Simulation summary

AlIrNbNi (space group I-4m2) by r²SCAN → Fermi-level density of states g(E<sub>F</sub>) in the presence of SOC 0.14 per eV per atom, spin-orbit-corrected cohesive energy E<sub>coh</sub> 5.84 eV atom⁻¹
Mn<sub>7</sub>O<sub>12</sub>Y (space group Im-3) by r2SCAN+U → magnetization M 1.40 μ_B/atom
Pb<sub>3</sub>Sr<sub>2</sub> (space group P4/mbm) by r²SCAN → principal EFG component V<sub>zz</sub> at the Sr site 3.38 ×10²¹ V/m², Sr quadrupolar asymmetry parameter η<sub>Q</sub> 0.56, Sr NQCC (absolute value) 25.0 MHz, highest Sr NQR frequency 4.05 MHz
lanthanum diarsenide (space group P2<sub>1</sub>/c) by r2SCAN+rVV10 → elastic tensor component C<sub>11</sub> 116 GPa, elastic tensor component C<sub>12</sub> 45.4 GPa, elastic tensor component C<sub>13</sub> 46.5 GPa, elastic tensor component C<sub>22</sub> 106 GPa, elastic tensor component C<sub>23</sub> 40.9 GPa, elastic tensor component C<sub>33</sub> 128 GPa
LaNRh (space group P4<sub>2</sub>/mmc) by r²SCAN → lightness in the CIE L*a*b* color space 78, redness (a*) -3, CIE 1976 b* coordinate 15, metric chroma C*<sub>ab</sub> 15
Ag<sub>3</sub>Pd<sub>2</sub>Y<sub>2</sub> (space group C2/m) by r²SCAN → volume-normalized absorption cross section of a small nanosphere in water (400–700 nm) 21 μm²/μm³, volume-normalized absorption cross section of a small nanosphere in water (700–1350 nm) 6.4 μm²/μm³
V2Mo (space group I4/mmm) by r²SCAN (remark: elastically unstable) → elastic tensor component C<sub>11</sub> 324 GPa, elastic tensor component C<sub>12</sub> 158 GPa, elastic tensor component C<sub>13</sub> 158 GPa, elastic tensor component C<sub>33</sub> 335 GPa, elastic tensor component C<sub>44</sub> -4.3 GPa, elastic tensor component C<sub>66</sub> 1.2 GPa
CuKSe<sub>3</sub>Zr (space group Cmcm) by r²SCAN → G-modulus 22.7 GPa, elastic modulus 56.5 GPa, Poisson ratio 0.25, density ρ 4.90 g/cm³, bulk modulus 33.3 GPa, universal anisotropy index A^U 2.4
Ag<sub>2</sub>BaSn<sub>3</sub> (space group P6/mmm) by r²SCAN → cell volume per atom 27.0 Å³ per atom
AgHf<sub>8</sub>Zn<sub>3</sub> (space group P4/mmm) by r²SCAN → imaginary part of the interband dielectric function at 0.5 eV 40, imaginary part of the interband dielectric function at 0.75 eV 26, imaginary part of the interband dielectric function at 1 eV 24, imaginary part of the interband dielectric function at 1.25 eV 24, imaginary part of the interband dielectric function at 1.5 eV 20, imaginary part of the interband dielectric function at 2 eV 20
Br<sub>6</sub>PtSr (space group C2/c) by r2SCAN+rVV10 → splitting of the top two valence bands 0.03 eV
FeSi<sub>3</sub> (space group P2<sub>1</sub>/m) by r²SCAN → volume-normalized absorption cross section of a small nanosphere in water (400–700 nm) 7.3 μm²/μm³, volume-normalized absorption cross section of a small nanosphere in water (700–1350 nm) 2.6 μm²/μm³
AlPSeS3 (space group P1) by r²SCAN → splitting of the top two valence bands 0.51 eV
BaGaNi<sub>2</sub> (space group P6<sub>3</sub>/mmc) by r²SCAN → average Bader volume per Ba atom 29.0 Å3, average Bader volume per Ni atom 17.3 Å3, average Bader volume per Ga atom 19.6 Å3
Br<sub>6</sub>MnRbTl<sub>2</sub> (space group P1) by r2SCAN+U+rVV10 → Mn 3d-band center vs. VBM (occupied states) -4.00 eV, occupation n_4p per Br atom 5.4, Br 4p-band center vs. VBM (occupied states) -1.80 eV
CsCuF<sub>6</sub>Mg (space group Imma) by r2SCAN shifted to the HSE06 gap → RI at 589 nm (along a) 1.62, refractive index n along [010] at λ = 589 nm 1.69, refractive index for 589 nm light polarised parallel to the c-axis 1.61
FeScO3 (space group P63cm) by HSE → computed energy band gap 3.03 eV
Al<sub>3</sub>SiSr<sub>2</sub> (space group R-3m) by r²SCAN → PDOS(E<sub>F</sub>) of strontium 4d orbitals per eV per atom of Sr 0.37, PDOS(E<sub>F</sub>) of aluminum 3p orbitals per eV per atom of Al 0.35, PDOS(E<sub>F</sub>) of silicon 3p orbitals per eV per atom of Si 0.33
parkerite-type Bi<sub>2</sub>Ni<sub>3</sub>S<sub>2</sub> by r²SCAN → elastic tensor component C<sub>11</sub> 105 GPa, elastic tensor component C<sub>12</sub> 58.7 GPa, elastic tensor component C<sub>13</sub> 48.7 GPa, elastic tensor component C<sub>22</sub> 98.5 GPa, elastic tensor component C<sub>23</sub> 44.5 GPa, elastic tensor component C<sub>33</sub> 98.2 GPa
RhRuSn<sub>4</sub> (space group I4/mcm) by r²SCAN → imaginary part of the interband dielectric function at 0.5 eV 52, imaginary part of the interband dielectric function at 0.75 eV 35, imaginary part of the interband dielectric function at 1 eV 30, imaginary part of the interband dielectric function at 1.25 eV 22, imaginary part of the interband dielectric function at 1.5 eV 16, imaginary part of the interband dielectric function at 2 eV 13
vanadium oxytrifluoride (space group P2<sub>1</sub>2<sub>1</sub>2<sub>1</sub>) by r2SCAN+rVV10 → principal EFG component V<sub>zz</sub> at the V site 4.81 ×10²¹ V/m², V quadrupolar asymmetry parameter η<sub>Q</sub> 0.94, V NQCC (absolute value) 6.04 MHz, highest V NQR frequency 1.17 MHz, principal EFG component V<sub>zz</sub> at the O site -2.48 ×10²¹ V/m², O quadrupolar asymmetry parameter η<sub>Q</sub> 0.69
YHf2ZrN4 (space group Imma) by r²SCAN → principal EFG component V<sub>zz</sub> at the Y site 2.01 ×10²¹ V/m², Y quadrupolar asymmetry parameter η<sub>Q</sub> 0.23, principal EFG component V<sub>zz</sub> at the Zr site 0.93 ×10²¹ V/m², Zr quadrupolar asymmetry parameter η<sub>Q</sub> 0.56, Zr NQCC (absolute value) 3.94 MHz, highest Zr NQR frequency 1.12 MHz
PdF2-type cobalt(II) fluoride by r2SCAN+U → electron DOS mass m<sub>de</sub> 4.4 m₀, effective density of states at the conduction band edge at 300 K 2.3e+20 per cm³, energy of the next same-spin conduction band above the lowest conduction band 0.00 eV, hole eff. mass 12 m₀, effective hole mass for density of states calculations 21 m₀, effective density of states in the valence band at 300 K 2.4e+21 per cm³
Au<sub>6</sub>GaZr (space group C2/m) by r²SCAN → imaginary part of the interband dielectric function at 0.5 eV 39, imaginary part of the interband dielectric function at 0.75 eV 48, imaginary part of the interband dielectric function at 1 eV 52, imaginary part of the interband dielectric function at 1.25 eV 49, imaginary part of the interband dielectric function at 1.5 eV 41, imaginary part of the interband dielectric function at 2 eV 24
AgBr<sub>6</sub>TiTl (space group P312) by HSE → computed minimum direct band gap 1.82 eV, computed electronic band gap E<sub>g</sub> with SOC included 1.55 eV, computed min. direct gap (incl. SOC) 1.72 eV
Au<sub>2</sub>Cs<sub>2</sub>ORb<sub>4</sub> (space group I4/mmm) by r²SCAN → average Cs Bader charge 0.62 e, average Rb Bader charge 0.67 e, average Au Bader charge -1.21 e, average O Bader charge -1.46 e
Ba<sub>4</sub>I<sub>2</sub>PdPt (space group P2/m) by r2SCAN+rVV10 → computed electronic band gap E<sub>g</sub> with SOC included 0.00 eV
Al<sub>12</sub>Mg<sub>16</sub>Ta (space group R3m) by r²SCAN → average Mg Bader charge 1.38 e, average Ta Bader charge -0.57 e, average Al Bader charge -1.79 e
As<sub>12</sub>CaIr<sub>4</sub> (space group Im-3) by r²SCAN → cell volume per atom 18.7 Å³ per atom
ErAgSi (space group P-62m) by r²SCAN (remark: metallic, and in good metals electrons carry most of the heat) → ratio of bulk modulus to shear modulus 1.59, longitudinal wave velocity 4.60 km s⁻¹, transverse acoustic velocity 2.69 km s⁻¹, average speed of sound 2.98 km s⁻¹, Debye temp. 331 K, minimum lattice contribution to the thermal conductivity 0.77 W/m-K
Hf<sub>2</sub>MnZn (space group P4/mmm) by r²SCAN → G-modulus 69.4 GPa, elastic modulus 179 GPa, Poisson ratio 0.29, density ρ 11.8 g/cm³, bulk modulus 142 GPa, universal anisotropy index A^U 0.16
AlV<sub>7</sub> (space group R-3m) by r²SCAN → average V Bader charge 0.05 e, average Al Bader charge -0.37 e